[TASK] an As vacancy near the interface of HfO2 on Ga-terminated GaAs(001), 7.6 Å into the GaAs from interface 1, the upper cation-terminated (001) face of GaAs against HfO2, at a site bonded to 4 Ga (remark: one site in one model; shallow levels aren't counted; the defect moves or rebonds away from this site): stable charge state at the VBM of GaAs = 1 e, stable charge state at the CBM of GaAs = -3 e